Formula & Space group & System & Theory & Remark & Result & measured \\
\hline
6H-cadmium iodide & P$\bar{3}$m1 & - & PBEsol+D3(BJ) & doubtful: it includes the strain energy of another functional's geometry & formation energy -0.9 eV atom⁻¹ & CdI2 (phase not stated): formation enthalpy -48.4 kcal/mol (298 K) \\
Sn3GeO8 & Immm & +1% biaxial strain in the (100) plane & r²SCAN & - & electron band mass 0.22 mₑ & - \\
scheelite strontium tungstate & I4$_1$/a & - & PBE & - & calculated minimum vertical band gap 4.448 eV & - \\
orthorhombic bismuth sulfide & - & (001)-plane biaxial strain: +2.4%, cell clamped out of plane & r2SCAN+D3(BJ) & - & calculated band-gap energy 1.6 eV & unstrained Bi2S3 (orthorhombic, Pnma): band gap 1.3 eV \\
ZnTiCl$_6$ & R$\bar{3}$ & - & LDA & - & volume 20 Å³/atom & - \\
HgZn$_2$O$_3$ & Cm & - & PBE & - & unit cell dimension a 12.32 angstrom; lattice parameter b 3.367 angstrom; unit-cell parameter c 8.448 angstrom; density ρ 7.442 g/cm³; average distance from each atom to its closest neighbor 2.029 angstrom; conventional unit-cell parameter β 105.0 deg & - \\
Hf$_3$Zr$_2$N$_5$ & Immm & -4.5% axial strain along [010] at fixed cross-section & rev-vdW-DF2 & - & N(E) within ~0.2 eV of E$_F$ 0.281 states/eV per atom & - \\
Mo$_3$InSe$_3$ & P6$_3$/m & uniaxial [11$\bar{2}$0] strain of -1.5% & PBE & - & energy relative to the unstrained structure 0.472 meV per atom; uniaxial stress (tension positive) -0.376 GPa & - \\
TaTiNb$_2$Cu$_4$ & P4mm & - & PBEsol & - & N(E) within ~0.2 eV of E$_F$ 0.796 states/eV per atom & - \\
NbSbCl & P3m1 & - & optB88-vdW & - & volume 23 Å³/atom & - \\
Au$_5$HgSbO$_6$ & P$\bar{3}$1c & - & SevenNet-0 (machine-learned potential) & - & wavenumber of the lowest-lying optical phonon at the Brillouin zone centre (negative if imaginary) -29.25 cm^-1 & - \\
GaAlP$_2$ & F$\bar{4}$3m & - & PBEsol & - & volume 20 Å³/atom & - \\
Sc2AgGeN4 & P-6m2 & - & PBEsol & doubtful & N(E) within ~0.2 eV of E$_F$ 0.202 states/eV per atom & - \\
In$_8$P$_7$As & Cm & under biaxial strain of -3% in the (010) plane & r²SCAN & - & unit cell dimension a 14.09 angstrom; lattice parameter b 8.579 angstrom; unit-cell parameter c 7.044 angstrom; density ρ 5.008 g/cm³; average distance from each atom to its closest neighbor 2.518 angstrom; shortest P–neighbor distance in the first coordination shell 2.510 angstrom & - \\
MoSSe & - & 2D form & PBEsol & doubtful & ionization energy 5.3 eV & - \\
germanium (Ge) & - & at 8 GPa & Tersoff (force field) & - & K$_0$ 109 GPa & Ge (diamond, Fd-3m) at ambient pressure: bulk modulus 75 GPa (single crystal, adiabatic) \\